According to r²SCAN+rVV10, La3MnSe6 (Cmc2_1, No. 36) has a saturation magnetisation μ_0M_s of 0.16 T and a Fermi-level spin polarization of 100 %.
At the hybrid DFT (HSE06) level, Ba3In2NpO9 (P-3m1, No. 164) shows a calculated Eg (direct) of 3.31 eV.
At the hybrid DFT (HSE06) level, Rb3Cd2MnF9 (P-3m1, No. 164) shows a largest absolute integrated magnetization in any Mn atomic sphere of 4.26 Bohr magnetons.
According to r²SCAN+rVV10 shifted to the HSE06 gap, olivine-type Ca2SiSe4 has a RI (long-wavelength limit) of 2.20, a clamped-ion dielectric permittivity ε(∞) of 4.86, a refractive index at a wavelength of 589 nm of 2.30, an optical anisotropy Δn in the long-wavelength limit of 0.049, a birefringence at 589 nm of 0.058 and a νd of 17.